Relaxed structures from a DFT study of the ligand transfer F* + SiCl(CH3)3 → Cl* + SiF(CH3)3, which hands Cl to a top Si atom (originally bonded to 3 N and 1 F) on β-Si3N4(0001) with 6.0 F and 6.0 NH per nm²

They can include metastable forms and reference structures, such as a clean host or a free molecule. Learned potentials proposed many of the starting structures, and made any amorphous part.

A slab (C3ClF9H36N60Si46), relaxed in r2SCAN+rVV10 with the first 60 atoms held:
155
Lattice="13.1581 0 0 -6.5791 11.3953 0 0 0 27.5" pbc="T T F"
H 10.907 0.976 6
H 6.859 1.361 6
H 1.971 1.461 6
H 4.328 4.775 6
H 0.28 5.159 6
H 8.55 5.26 6
H -2.251 8.573 6
H 6.859 8.958 6
H 1.971 9.058 6
H 4.546 1.866 6.36
H -0.657 2.727 6.36
H 9.269 3.005 6.359
H -2.033 5.664 6.36
H 5.922 6.525 6.36
H 2.689 6.803 6.359
H 4.546 9.463 6.36
H -0.657 10.323 6.36
H -3.89 10.602 6.359
N 8.772 0 7.197
Si 10.487 0.212 7.197
Si 7.731 1.379 7.197
Si 1.52 2.207 7.197
N -0.203 2.392 7.197
N 4.609 2.426 7.197
N 8.752 2.779 7.197
N 2.193 3.798 7.197
Si 3.908 4.011 7.197
Si 1.152 5.177 7.197
Si 8.099 6.006 7.197
N -1.97 6.225 7.197
N 6.376 6.191 7.197
N 2.173 6.577 7.197
N -4.386 7.597 7.197
Si -2.672 7.809 7.197
Si 7.731 8.975 7.197
Si 1.52 9.804 7.197
N -0.203 9.989 7.197
N 4.609 10.023 7.197
N -4.406 10.375 7.197
N 4.386 0 8.649
N 10.985 1.02 8.649
N 1.97 1.372 8.649
N 6.783 1.406 8.649
Si 5.059 1.591 8.649
Si -1.152 2.42 8.649
Si 9.251 3.586 8.649
N -2.193 3.799 8.649
N 4.406 4.818 8.649
N 0.203 5.205 8.649
N 8.549 5.171 8.649
Si -1.52 5.389 8.649
Si 5.427 6.218 8.649
Si 2.672 7.384 8.649
N 4.386 7.597 8.649
N -2.173 8.617 8.649
N 1.97 8.969 8.649
N 6.782 9.003 8.649
Si 5.059 9.188 8.649
Si -1.152 10.017 8.649
Si -3.908 11.183 8.649
N 8.773 0 10.103
Si 10.49 0.201 10.093
Si 7.74 1.385 10.091
Si 1.509 2.212 10.091
N -0.219 2.389 10.105
N 4.621 2.417 10.102
N 8.755 2.795 10.104
N 2.194 3.799 10.105
Si 3.91 4.001 10.091
Si 1.161 5.186 10.093
Si 8.087 6.009 10.093
N -1.959 6.213 10.105
N 6.359 6.184 10.104
N 2.178 6.593 10.105
N 8.771 7.596 10.104
Si -2.671 7.798 10.091
Si 7.738 8.982 10.093
Si 1.511 9.807 10.093
N -0.217 9.984 10.102
N 4.621 10.012 10.105
N -4.403 10.39 10.102
N 10.95 1.026 11.538
N 1.993 1.399 11.535
N 6.794 1.372 11.534
N 4.377 4.822 11.537
N 0.217 5.175 11.54
N 8.565 5.196 11.539
N -2.209 8.624 11.535
N 1.992 8.994 11.538
N 6.794 8.972 11.539
Si 5.078 1.584 11.562
Si -1.164 2.405 11.571
Si 9.242 3.604 11.571
Si -1.5 5.388 11.572
Si 5.418 6.206 11.573
Si 2.667 7.4 11.574
Si 5.077 9.186 11.574
Si -1.165 10.003 11.565
Si -3.913 11.201 11.565
N 4.385 -0.001 11.66
N -2.194 3.799 11.674
N 4.388 7.597 11.669
N -0.142 2.352 12.946
N 4.606 2.485 12.937
N 8.686 2.745 12.946
N -1.966 6.299 12.946
N -0.148 9.959 12.938
N -4.461 10.344 12.941
Si 10.464 0.225 12.983
Si 7.727 1.35 12.98
Si 1.544 2.217 12.98
Si 3.887 4.015 12.972
Si 1.155 5.154 12.984
Si 8.12 6.021 12.983
N 6.433 6.164 12.955
N 2.123 6.54 12.952
Si -2.693 7.827 12.98
Si 7.733 8.955 12.981
Si 1.537 9.816 12.98
N 4.61 10.092 12.951
N 8.77 0 13.131
N 2.194 3.797 13.135
N -4.385 7.599 13.136
H 4.633 1.961 13.802
H -0.609 2.591 13.812
H 9.133 3.024 13.81
H -1.938 5.776 13.812
H 5.972 6.497 13.798
H 2.599 6.803 13.811
H 4.632 9.562 13.816
H -0.617 10.177 13.808
H -4.029 10.636 13.808
F 10.921 1.072 14.255
F 6.769 1.335 14.256
F 2.043 1.4 14.257
F 4.365 4.82 14.26
F 0.195 5.126 14.258
F 8.633 5.199 14.251
F -2.232 8.667 14.256
F 6.791 8.95 14.264
F 2.004 9.002 14.262
H 6.298 4.843 15.831
Cl 4.265 7.593 15.757
H 3.276 4.452 16.49
H 7.183 6.192 16.557
C 6.414 5.438 16.738
Si 4.815 6.226 17.254
C 3.419 5.013 17.414
H 6.779 4.776 17.528
H 2.484 5.526 17.649
H 3.623 4.301 18.218
H 5.81 7.98 18.684
C 5.023 7.233 18.803
H 4.099 7.753 19.061
H 5.294 6.587 19.642

A slab (C3ClF9H36N60Si46), relaxed in r2SCAN+rVV10 with the first 60 atoms held:
155
Lattice="13.1581 0 0 -6.5791 11.3953 0 0 0 27.5" pbc="T T F"
H 10.907 0.976 6
H 6.859 1.361 6
H 1.971 1.461 6
H 4.328 4.775 6
H 0.28 5.159 6
H 8.55 5.26 6
H -2.251 8.573 6
H 6.859 8.958 6
H 1.971 9.058 6
H 4.546 1.866 6.36
H -0.657 2.727 6.36
H 9.269 3.005 6.359
H -2.033 5.664 6.36
H 5.922 6.525 6.36
H 2.689 6.803 6.359
H 4.546 9.463 6.36
H -0.657 10.323 6.36
H -3.89 10.602 6.359
N 8.772 0 7.197
Si 10.487 0.212 7.197
Si 7.731 1.379 7.197
Si 1.52 2.207 7.197
N -0.203 2.392 7.197
N 4.609 2.426 7.197
N 8.752 2.779 7.197
N 2.193 3.798 7.197
Si 3.908 4.011 7.197
Si 1.152 5.177 7.197
Si 8.099 6.006 7.197
N -1.97 6.225 7.197
N 6.376 6.191 7.197
N 2.173 6.577 7.197
N -4.386 7.597 7.197
Si -2.672 7.809 7.197
Si 7.731 8.975 7.197
Si 1.52 9.804 7.197
N -0.203 9.989 7.197
N 4.609 10.023 7.197
N -4.406 10.375 7.197
N 4.386 0 8.649
N 10.985 1.02 8.649
N 1.97 1.372 8.649
N 6.783 1.406 8.649
Si 5.059 1.591 8.649
Si -1.152 2.42 8.649
Si 9.251 3.586 8.649
N -2.193 3.799 8.649
N 4.406 4.818 8.649
N 0.203 5.205 8.649
N 8.549 5.171 8.649
Si -1.52 5.389 8.649
Si 5.427 6.218 8.649
Si 2.672 7.384 8.649
N 4.386 7.597 8.649
N -2.173 8.617 8.649
N 1.97 8.969 8.649
N 6.782 9.003 8.649
Si 5.059 9.188 8.649
Si -1.152 10.017 8.649
Si -3.908 11.183 8.649
N 8.772 0.001 10.104
Si 10.488 0.202 10.089
Si 7.738 1.386 10.093
Si 1.509 2.211 10.092
N -0.219 2.387 10.105
N 4.621 2.416 10.104
N 8.755 2.794 10.104
N 2.193 3.798 10.103
Si 3.909 4.001 10.092
Si 1.16 5.183 10.092
Si 8.089 6.008 10.092
N -1.96 6.213 10.104
N 6.361 6.185 10.104
N 2.178 6.591 10.103
N -4.386 7.596 10.103
Si -2.67 7.798 10.092
Si 7.74 8.982 10.091
Si 1.509 9.808 10.092
N -0.219 9.986 10.105
N 4.62 10.012 10.103
N -4.402 10.391 10.105
N 10.951 1.028 11.53
N 1.993 1.4 11.537
N 6.792 1.373 11.537
N 4.37 4.828 11.535
N 0.214 5.172 11.536
N 8.574 5.195 11.536
N -2.21 8.625 11.537
N 1.995 8.995 11.535
N 6.793 8.968 11.534
Si 5.075 1.59 11.571
Si -1.159 2.406 11.576
Si 9.246 3.601 11.571
Si -1.503 5.386 11.572
Si 5.417 6.204 11.569
Si 2.667 7.4 11.568
Si 5.078 9.184 11.567
Si -1.165 10.003 11.571
Si -3.917 11.2 11.572
N 4.384 0 11.676
N -2.192 3.797 11.673
N 4.388 7.597 11.671
N 4.612 2.503 12.945
N 8.692 2.741 12.947
N 6.439 6.15 12.944
N -1.969 6.296 12.946
N 2.114 6.545 12.942
N -0.144 9.945 12.946
N 4.612 10.096 12.942
N -4.479 10.342 12.947
Si 10.457 0.226 12.966
Si 7.726 1.352 12.981
Si 1.544 2.222 12.982
N -0.143 2.35 12.954
Si 3.883 4.031 12.981
Si 1.148 5.155 12.981
Si 8.126 6.014 12.982
Si -2.694 7.824 12.982
Si 7.725 8.944 12.979
Si 1.542 9.811 12.979
N 2.191 3.803 13.133
N 8.772 7.596 13.132
N 2.188 11.392 13.13
H 4.632 1.978 13.81
H -0.595 2.612 13.826
H 9.151 3.013 13.808
H -1.937 5.773 13.813
H 5.971 6.384 13.811
H 2.548 6.832 13.81
H 4.616 9.565 13.804
H -0.611 10.178 13.813
H -4.041 10.628 13.814
F 10.913 1.07 14.238
F 2.068 1.403 14.248
F 6.77 1.326 14.257
F 4.344 4.873 14.255
F 0.193 5.154 14.253
F 8.62 5.196 14.256
F -2.237 8.669 14.255
F 6.762 8.914 14.251
F 2.046 8.998 14.256
H 12.898 0.011 15.392
C 0.018 0.098 16.443
H 9.883 0.562 16.4
Cl -1.034 3.111 16.371
H 1.052 0.445 16.486
H 6.555 10.495 16.887
C 10.291 0.69 17.403
Si 12.059 1.263 17.361
H 9.661 1.403 17.939
H 3.647 11.125 17.921
C -0.468 1.578 19.081
H 0.543 1.989 19.062
H -1.109 2.28 19.616
H 12.717 0.645 19.65

A slab (C3ClF9H36N60Si46), relaxed in r2SCAN+rVV10 with the first 60 atoms held:
155
Lattice="13.1581 0 0 -6.5791 11.3953 0 0 0 27.5" pbc="T T F"
H 10.907 0.976 6
H 6.859 1.361 6
H 1.971 1.461 6
H 4.328 4.775 6
H 0.28 5.159 6
H 8.55 5.26 6
H -2.251 8.573 6
H 6.859 8.958 6
H 1.971 9.058 6
H 4.546 1.866 6.36
H -0.657 2.727 6.36
H 9.269 3.005 6.359
H -2.033 5.664 6.36
H 5.922 6.525 6.36
H 2.689 6.803 6.359
H 4.546 9.463 6.36
H -0.657 10.323 6.36
H -3.89 10.602 6.359
N 8.772 0 7.197
Si 10.487 0.212 7.197
Si 7.731 1.379 7.197
Si 1.52 2.207 7.197
N -0.203 2.392 7.197
N 4.609 2.426 7.197
N 8.752 2.779 7.197
N 2.193 3.798 7.197
Si 3.908 4.011 7.197
Si 1.152 5.177 7.197
Si 8.099 6.006 7.197
N -1.97 6.225 7.197
N 6.376 6.191 7.197
N 2.173 6.577 7.197
N -4.386 7.597 7.197
Si -2.672 7.809 7.197
Si 7.731 8.975 7.197
Si 1.52 9.804 7.197
N -0.203 9.989 7.197
N 4.609 10.023 7.197
N -4.406 10.375 7.197
N 4.386 0 8.649
N 10.985 1.02 8.649
N 1.97 1.372 8.649
N 6.783 1.406 8.649
Si 5.059 1.591 8.649
Si -1.152 2.42 8.649
Si 9.251 3.586 8.649
N -2.193 3.799 8.649
N 4.406 4.818 8.649
N 0.203 5.205 8.649
N 8.549 5.171 8.649
Si -1.52 5.389 8.649
Si 5.427 6.218 8.649
Si 2.672 7.384 8.649
N 4.386 7.597 8.649
N -2.173 8.617 8.649
N 1.97 8.969 8.649
N 6.782 9.003 8.649
Si 5.059 9.188 8.649
Si -1.152 10.017 8.649
Si -3.908 11.183 8.649
N 8.771 0 10.104
Si 10.488 0.202 10.09
Si 7.738 1.386 10.092
Si 1.509 2.211 10.093
N -0.219 2.386 10.105
N 4.62 2.415 10.104
N 8.756 2.793 10.104
N 2.193 3.798 10.103
Si 3.909 4 10.092
Si 1.16 5.184 10.092
Si 8.089 6.008 10.092
N -1.958 6.214 10.104
N 6.361 6.185 10.103
N 2.177 6.592 10.103
N -4.386 7.596 10.103
Si -2.67 7.798 10.092
Si 7.74 8.982 10.091
Si 1.509 9.808 10.092
N -0.219 9.984 10.105
N 4.621 10.013 10.103
N -4.403 10.391 10.105
N 10.95 1.028 11.532
N 1.994 1.4 11.538
N 6.791 1.373 11.537
N 4.37 4.827 11.535
N 0.214 5.172 11.536
N 8.575 5.195 11.536
N -2.211 8.625 11.537
N 1.995 8.996 11.535
N 6.793 8.967 11.534
Si 5.074 1.59 11.571
Si -1.159 2.406 11.576
Si 9.246 3.601 11.571
Si -1.502 5.386 11.571
Si 5.418 6.204 11.569
Si 2.667 7.401 11.568
Si 5.078 9.185 11.568
Si -1.165 10.002 11.571
Si -3.918 11.2 11.573
N 4.384 0 11.677
N -2.192 3.797 11.672
N 4.388 7.598 11.671
N 4.611 2.503 12.945
N 8.691 2.742 12.946
N 6.439 6.15 12.943
N -1.969 6.295 12.946
N 2.114 6.545 12.942
N -0.144 9.945 12.946
N 4.612 10.097 12.943
N -4.481 10.342 12.948
Si 10.457 0.227 12.969
Si 7.725 1.352 12.981
Si 1.544 2.222 12.983
N -0.142 2.348 12.953
Si 3.883 4.031 12.981
Si 1.148 5.155 12.981
Si 8.126 6.013 12.981
Si -2.694 7.824 12.981
Si 7.725 8.942 12.979
Si 1.542 9.812 12.979
N 2.191 3.803 13.134
N -4.386 7.595 13.132
N 2.188 11.393 13.131
H 4.621 1.975 13.809
H -0.592 2.605 13.828
H 9.145 3.017 13.808
H -1.935 5.773 13.813
H 5.972 6.385 13.81
H 2.549 6.831 13.81
H 4.611 9.564 13.804
H -0.611 10.181 13.813
H -4.044 10.627 13.815
F 10.911 1.071 14.243
F 2.068 1.402 14.248
F 6.76 8.905 14.249
F 6.77 1.328 14.257
F 4.345 4.873 14.254
F 0.192 5.16 14.252
F 8.621 5.196 14.256
F -2.236 8.668 14.255
F 2.047 8.999 14.256
H 6.306 11.331 15.368
H 1.111 0.217 16.423
Cl -0.759 3.061 16.375
C -6.533 11.37 16.41
H 9.978 0.693 16.505
H 6.497 10.373 16.84
Si 12.233 1.228 17.376
C 10.426 0.808 17.492
H 9.881 1.588 18.026
H 3.713 11.266 18.038
H 0.852 1.808 18.991
C -0.191 1.493 19.064
H -0.225 0.566 19.642
H -0.737 2.257 19.62
